crystal & space group & case & theory & result \\
\hline
InTe & - & two-dimensional structure, using the InSe cell parameters & DFT (PBE) & average nearest-neighbour interatomic distance 2.801 Å; distance between the outermost atomic planes 5.875 Å; mean distance d$_{avg}$ of the 3 nearest atoms from the Te site 2.810 Å \\
2H-CuGaO2 & P63/mmc & -1.5% biaxial strain in the (0001) plane, other dimensions held & DFT (PBE) & average nearest-neighbour interatomic distance 1.899 Å; shortest bond length from Cu to its first coordination sphere 1.865 Å; distance from copper to the furthest atom in its first coordination sphere 1.865 Å \\
HfW$_{2}$O$_{6}$ & C2 & using the HfTi$_{2}$O$_{6}$ cell parameters & DFT (PBEsol) & average nearest-neighbour interatomic distance 1.871 Å; mean distance d$_{avg}$ of the 4 nearest atoms from the W site 1.868 Å \\
2H-WSe$_{2}$ & - & +1.6% strain along [1$\bar{1}$00], no Poisson relaxation & PBE+D3(BJ) & average nearest-neighbour interatomic distance 2.536 Å; shortest bond length from W to its first coordination sphere 2.536 Å; distance from tungsten to the furthest atom in its first coordination sphere 2.546 Å \\
MgGa$_{2}$GeN$_{4}$ & I$\bar{4}$ & +3% biaxial (110) strain at constant perpendicular cell length & DFT (PBEsol) & average nearest-neighbour interatomic distance 1.950 Å; shortest bond length from Mg to its first coordination sphere 2.083 Å; distance from magnesium to the furthest atom in its first coordination sphere 2.103 Å \\
GeSi$_{7}$ & R3m & +1.6% biaxial (0001) strain at constant perpendicular cell length & DFT (PBEsol) & average nearest-neighbour interatomic distance 2.371 Å; shortest bond length from Si to its first coordination sphere 2.358 Å; distance from silicon to the furthest atom in its first coordination sphere 2.414 Å \\
In$_{2}$AlGaO$_{6}$ & Cm & +4.5% biaxial (100) strain at constant perpendicular cell length & DFT (PBEsol) & average nearest-neighbour interatomic distance 1.954 Å; shortest bond length from Ga to its first coordination sphere 1.898 Å; distance from gallium to the furthest atom in its first coordination sphere 1.923 Å \\
rutile SnO$_{2}$ & - & [100], [001] shear strain component = +1.12% & DFT (PBEsol) & average nearest-neighbour interatomic distance 2.067 Å; shortest bond length from Sn to its first coordination sphere 2.067 Å; distance from tin to the furthest atom in its first coordination sphere 2.077 Å \\
chalcopyrite NaPN$_{2}$ & I$\bar{4}$2d & -2.4% biaxial (001) strain at constant perpendicular cell length & DFT (PBEsol) & average nearest-neighbour interatomic distance 1.803 Å; shortest bond length from P to its first coordination sphere 1.629 Å; distance from phosphorus to the furthest atom in its first coordination sphere 1.629 Å \\
VS2 & - & sheet, on the lattice of NbS2 & DFT (PBE) & average nearest-neighbour interatomic distance 2.416 Å; distance between the outermost atomic planes 2.905 Å; mean distance d$_{avg}$ of the 6 nearest atoms from the V site 2.416 Å \\
InGaPAs & R3m & +2% biaxial strain in the (0001) plane, other dimensions held & DFT (PBE) & average nearest-neighbour interatomic distance 2.488 Å; shortest bond length from Ga to its first coordination sphere 2.398 Å; distance from gallium to the furthest atom in its first coordination sphere 2.564 Å \\
RuCo$_{2}$Cu & Cm & +3% biaxial (100) strain at constant perpendicular cell length & DFT (PBE) & average nearest-neighbour interatomic distance 2.546 Å; shortest bond length from Cu to its first coordination sphere 2.586 Å \\